Crystal	Space group	Functional	Remark	Mixing energy relative to ZrTi2O and ZrHf2O in the Cmmm structure [meV atom⁻¹]
ZrHfTiO	Immm	DFT (LDA)	doubtful: it includes the strain energy of another functional's geometry	-4.274